Within r2SCAN+rVV10, polar orthorhombic (Pca21) HfO2 with Mg on 3.12% of the cation sites and compensating vacancies on 1.56% of the O sites ((001) film at 0% biaxial strain, one quasi-random Hf31MgO63 cell, uniform polarization reversal through the tetragonal structure) (remark: not checked against measurements; the tetragonal structure is distorted) is found to have a polarization switching barrier of 70.6 meV per formula unit, an energy difference between the reversed and initial states at fixed dopant positions of 9.4 meV per formula unit and a spontaneous polarisation along c, taken as half the switched charge of 50.2 μC cm⁻². wurtzite Al0.75Sc0.25N with Ga on 8.33% of the cation sites ((0001) film at +1% biaxial strain, one quasi-random Al32Sc12Ga4N48 cell, uniform polarization reversal through the layered hexagonal structure) was studied in LDA (remark: not checked against measurements), where its polarization switching barrier equals 200.1 meV per formula unit and its energy difference between the reversed and initial states at fixed dopant positions equals 4.5 meV per formula unit.